Computed values

HSE06@PBE gives a two-dimensional crystal of Bi2GeTe4 a calculated energy gap of 0.82 eV.
r2SCAN predicts that a two-dimensional crystal of CuF2 (copper(II) fluoride) (+2.4% biaxial strain in its plane) has a magnetization M of 0.33 μ_B/atom.